When CaI3(SCN) [P21/m, No. 11] is calculated with r²SCAN+rVV10 (remark: without LO-TO splitting), the highest phonon wavenumber at q = 0 (without LO–TO splitting) is 2184 1/cm.

When Ag4PbP10 [R3m] is calculated with DFT (r2SCAN), the density ρ is 4.94 g cm⁻³, the decomposition energy (negative if stable) is -17 meV atom⁻¹ and the cohesive energy E_c is 3.28 eV atom⁻¹.

We ran optB86b-vdW on BiClF2 [R3m] and found that its net spin moment is 0.00 μ_B/atom.

We ran DFT-PBEsol on AlB2-type YB2 [P6/mmm, No. 191] and found that its net spin moment is 0.00 μ_B/atom.

When Lu2AgCuTe4 [Cm, No. 8] is calculated with r²SCAN+rVV10, the net spin moment is 0.00 μ_B/atom.

When SrPb2Bi2 [P-3m1] is calculated with DFT (r2SCAN), the formation energy from the elements is -0.43 eV atom⁻¹.

We ran PBEsol, harmonic on SrS3 [P-421m, No. 113] and found that its PBEsol frequency of the lowest zone-center optical mode (imaginary given as negative) is 92 1/cm, its PBEsol maximum zone-center phonon frequency without the nonanalytic term is 451 1/cm, its lowest cell-doubling zone-boundary phonon frequency from PBEsol (imaginary frequencies given as negative) is 46 1/cm, its largest imaginary phonon frequency from PBEsol (shown as negative, 0 if none) is 0 1/cm, its ω_max (PBEsol phonons) is 455 1/cm and its average phonon wavenumber in GGA-PBEsol is 196 1/cm.

When CsMgBi [P4/nmm, No. 129] is calculated with r²SCAN+rVV10, the net spin moment is 0.00 μ_B/atom.